Simulation summary

| Compound | System | Method | Remark | Result |
|---|---|---|---|---|
| elementary step cyclo[CH(O)CHCHCHCHCH]* → cyclo[CCHCH(O)CHCHCH]* + H* on the Ru(10-15) surface | - | optB88-vdW//rev-vdW-DF2 | not checked against measurements | ΔrE for separately adsorbed species 0.08 eV |
| molybdenum (110) surface with an ordered (2×1) oxygen adlayer in three-fold hollows at half-monolayer coverage | reaction aniline → NHPh* + H* (by N-H scission, with the H going to the surface's O), 1.12 nm² supercell | optB88-vdW//r2SCAN+rVV10 | not checked against measurements | reaction energy to the adsorbed products relative to the separated reactants (annealed surface) -0.84 eV |